Simulation summary

| formula | case | functional | remark | isotropic ¹H hyperfine coupling [MHz] | principal ¹H hyperfine value (smallest in size) [MHz] | principal ¹H hyperfine value (middle in size) [MHz] | principal ¹H hyperfine value (largest in size) [MHz] |
|---|---|---|---|---|---|---|---|
| InGaZnO4 in the amorphous state | H atom (neighbours Ga at 1.60 Å (which has 3 O); nearest O at 2.62 and 2.77 Å) at an O vacancy holding one H (charge 0; as H on metal; the missing O was bonded to 1 In, 1 Ga and 1 Zn; nearest metals Ga at 1.8 Å, In at 2.0 Å, Zn at 2.5 Å, Zn at 2.8 Å and Ga at 3.6 Å) | r2SCAN meta-GGA | not checked against measurements; a learned potential made the glass; it may ionize in a larger cell; this form is never the stable one in HSE06 | 108 | 104 | 106 | 115 |